{"compound": "TaNb2MoAl12", "space_group": "Pmmm, No. 47", "system": "neutral aluminum monovacancy (V_{Al}) (site 3 of 6), 32-atom cell", "method": "r2SCAN", "mean outward shift of the defect site's first shell of neighbours [Å]": -0.051, "largest shift of a host atom [Å]": 0.145}
{"compound": "IrCu", "space_group": "P4/mmm, No. 123", "system": "neutral copper monovacancy (V_{Cu}), 32-atom cell", "method": "r2SCAN", "mean outward shift of the defect site's first shell of neighbours [Å]": -0.043, "largest shift of a host atom [Å]": 0.045}
{"compound": "rock-salt CsI", "system": "neutral iodine monovacancy (V_{I}), 32-atom cell", "method": "PBEsol", "mean outward shift of the defect site's first shell of neighbours [Å]": -0.003, "largest shift of a host atom [Å]": 0.004}
{"compound": "ilmenite CdSnO3", "system": "neutral tin monovacancy (V_{Sn}), 30-atom cell", "method": "PBE", "mean outward shift of the defect site's first shell of neighbours [Å]": 0.237, "largest shift of a host atom [Å]": 0.303}
{"compound": "NaAlGe", "space_group": "P4/nmm, No. 129", "system": "neutral germanium monovacancy (V_{Ge}), 24-atom cell", "method": "PBE", "mean outward shift of the defect site's first shell of neighbours [Å]": -0.078, "largest shift of a host atom [Å]": 0.081}
{"compound": "In4Se3S", "space_group": "P3m1, No. 156", "system": "neutral sulfur monovacancy (V_{S}), 32-atom cell", "method": "PBE+D3(BJ)", "mean outward shift of the defect site's first shell of neighbours [Å]": -0.260, "largest shift of a host atom [Å]": 0.261}
{"compound": "ZrTa3C4", "space_group": "Pm-3m, No. 221", "system": "neutral tantalum monovacancy (V_{Ta}), 32-atom cell", "method": "PBEsol", "mean outward shift of the defect site's first shell of neighbours [Å]": 0.069, "largest shift of a host atom [Å]": 0.091}
{"compound": "HfZrGe2O8", "space_group": "I-4, No. 82", "system": "neutral germanium monovacancy (V_{Ge}) (site 1 of 2), 24-atom cell", "method": "PBE", "mean outward shift of the defect site's first shell of neighbours [Å]": 0.181, "largest shift of a host atom [Å]": 0.194}
{"compound": "Si2N2O", "space_group": "Cmc21, No. 36", "system": "neutral silicon monovacancy (V_{Si}), 30-atom cell", "method": "r2SCAN", "mean outward shift of the defect site's first shell of neighbours [Å]": 0.138, "largest shift of a host atom [Å]": 0.365}
{"compound": "Sc6InAlN8", "space_group": "Pmmm, No. 47", "system": "neutral scandium monovacancy (V_{Sc}) (site 1 of 3), 32-atom cell", "method": "PBE", "mean outward shift of the defect site's first shell of neighbours [Å]": 0.154, "largest shift of a host atom [Å]": 0.196}
{"compound": "Al4TaNb3O16", "space_group": "Immm, No. 71", "system": "neutral niobium-on-aluminum antisite defect (Nb_{Al}) (site 2 of 2), 24-atom cell", "method": "r2SCAN", "mean outward shift of the defect site's first shell of neighbours [Å]": 0.039, "largest shift of a host atom [Å]": 0.181}
{"compound": "CdZnTe2", "space_group": "P3m1", "system": "neutral Te vacancy (next to 1 Cd and 3 Zn), 36-atom cell", "method": "PBE", "mean outward shift of the defect site's first shell of neighbours [Å]": -0.048, "largest shift of a host atom [Å]": 1.430}
{"compound": "Sc4Y2O9", "space_group": "R3, No. 146", "system": "neutral scandium-on-yttrium antisite defect (Sc_{Y}) (7-fold site), 60-atom cell", "method": "r2SCAN", "mean outward shift of the defect site's first shell of neighbours [Å]": -0.105, "largest shift of a host atom [Å]": 0.149}
{"compound": "Ta4Nb2CN5", "space_group": "Pm", "system": "neutral N vacancy (site 3 of 5), 24-atom cell", "method": "PBE", "mean outward shift of the defect site's first shell of neighbours [Å]": -0.002, "largest shift of a host atom [Å]": 0.090}
{"compound": "GaAlNP", "space_group": "Pmm2, No. 25", "system": "neutral phosphorus monovacancy (V_{P}), 32-atom cell", "method": "PBEsol", "mean outward shift of the defect site's first shell of neighbours [Å]": -0.233, "largest shift of a host atom [Å]": 0.432}
{"compound": "Cu3Al", "space_group": "P21/m", "system": "neutral Cu vacancy (next to 1 Al and 11 Cu), 32-atom cell", "method": "PBEsol", "mean outward shift of the defect site's first shell of neighbours [Å]": -0.027, "largest shift of a host atom [Å]": 0.090}